Calculated properties

* SrCa3N2Br2 (space group Pm): r2SCAN meta-GGA formation energy per atom -1.60 eV per atom
* Ni2SbTe (space group P-6m2): r2SCAN meta-GGA formation energy per atom -0.20 eV per atom
* CoSb2F8 (space group C2/m): r2SCAN+U+rVV10 formation energy per atom -2.34 eV per atom
* NdNi2Si2 (space group I4/mmm): r2SCAN meta-GGA formation energy per atom -0.82 eV per atom
* Rb2MgZnF6 (space group P4/mmm): r2SCAN meta-GGA formation energy per atom -3.18 eV per atom
* MgVIr2 (space group P4/mmm): r2SCAN meta-GGA formation energy per atom -0.54 eV per atom
* La4CoTe2 (space group I4/mmm): r2SCAN+rVV10 formation energy per atom -0.99 eV per atom
* TiNi4Ir (space group C2/m): r2SCAN meta-GGA formation energy per atom -0.31 eV per atom
* Li3Mg2TaO6 (space group C2/m): r2SCAN meta-GGA formation energy per atom -2.78 eV per atom
* Mg2Pt3Al2 (space group R-3m): r2SCAN meta-GGA formation energy per atom -1.00 eV per atom
* Pd2Bi5 (space group C2/c): r2SCAN+rVV10 formation energy per atom -0.11 eV per atom
* KCrTeO6 (space group P312): r2SCAN meta-GGA formation energy per atom -1.55 eV per atom
* V7Cr (space group I4/mmm): r2SCAN meta-GGA formation energy per atom 0.02 eV per atom
* Na7Ta(SO4)6 (space group R-3): r2SCAN meta-GGA formation energy per atom -1.94 eV per atom
* C9H3Cl4NO2 (space group P212121): r2SCAN+rVV10 formation energy per atom -0.17 eV per atom
* La2YRhAl3Si2 (space group Amm2): r2SCAN meta-GGA formation energy per atom -0.81 eV per atom
* PbHgTc2O8 (space group R-3m): r2SCAN meta-GGA formation energy per atom -1.32 eV per atom
* SmMo6Se8 (space group R-3): r2SCAN meta-GGA formation energy per atom -0.85 eV per atom
* MnNi5Se (space group P4/mmm): r2SCAN meta-GGA formation energy per atom -0.12 eV per atom
* TiCoCu (space group I4mm): r2SCAN meta-GGA formation energy per atom -0.17 eV per atom
* Ba2SrCaSe4 (space group P2/m): r2SCAN+rVV10 formation energy per atom -2.35 eV per atom
* Yb7Ni4InGe12 (space group P4/m): r2SCAN meta-GGA formation energy per atom -0.65 eV per atom
* Co3Al4 (space group R-3m): r2SCAN meta-GGA formation energy per atom -0.42 eV per atom
* C9H10Cl2CuN2 (space group P-1): r2SCAN+rVV10 formation energy per atom -0.10 eV per atom
* Sr6Ag5Zn (space group Cmmm): r2SCAN meta-GGA formation energy per atom -0.21 eV per atom
* Ti4MoCo5 (space group P4/mmm): r2SCAN meta-GGA formation energy per atom -0.29 eV per atom
* Tl2PuO4 (space group C2/m): r2SCAN meta-GGA formation energy per atom -1.90 eV per atom
* Y3BiO3 (space group C2/m): r2SCAN meta-GGA formation energy per atom -3.05 eV per atom
* K4Pa3TaN8 (space group R-3m): r2SCAN meta-GGA formation energy per atom -1.27 eV per atom
* Mn5Nb(PO4)6 (space group P1): r2SCAN+U formation energy per atom -2.43 eV per atom
* KLiIn2O4 (space group Cmcm): r2SCAN meta-GGA formation energy per atom -1.84 eV per atom
* C6H12Cl2HgN4O3 (space group P-1): r2SCAN+rVV10 formation energy per atom -0.47 eV per atom